Computed values

Crystal  Symmetry  System  Functional  Remark  Result
Ag3PdNi  No. 10  8 GPa  EAM (force field)  -  lowest zone-centre optic mode frequency (negative when imaginary) 53.20 cm^-1
Rb2Li2OBr2  No. 139  -  WC  doubtful: it includes the strain energy of another functional's geometry  formation energy -1.57 eV/atom
BaLaS2F  No. 129  under biaxial strain of +0.5% in the (100) plane  r2SCAN meta-GGA  -  atomic volume 26.3 Å^3/atom
CaScS2  No. 194  -  mBEEF  -  formation energy -2.09 eV/atom
LiLaCoAl2  P4/mmm  -  r2SCAN meta-GGA  -  formation energy -0.26 eV/atom
FrAu2CuSe2  C2/m  -2% uniaxial strain along [010]  r2SCAN meta-GGA  -  total (electronic + ionic) dielectric constant 7.4
WCo3In2  No. 123  -  r2SCAN meta-GGA  -  D(E) averaged from about 0.2 eV below to about 0.2 eV above E_F 0.844 states/eV per atom
Pb2CdO2ICl  No. 8  -  rVV10  -  B_0 31 GPa
Mn2OsSi  Pmmm  -1.2% biaxial strain in the (100) plane  MACE-MPA-0 (machine-learned potential)  -  lowest zone-centre optic mode frequency (negative when imaginary) 50.70 cm^-1
Y4AlGaN6  No. 12  -  DFT (PBEsol)  doubtful: the cell and its end members may not have kept one structure  Y2AlN3–Y2GaN3 mixing energy (Immm endmembers as reference) -7.120 meV per atom
CaGaAlSe2S2  No. 4  under biaxial strain of -1.6% in the (010) plane  SevenNet-0 (machine-learned potential)  -  E_strained − E_unstrained 3.859 meV per atom; mean in-plane stress σ_∥ (positive = tensile) -1.550 GPa
In3BP3As  No. 160  -  HSEsol  -  theoretical electronic band gap 0.00 eV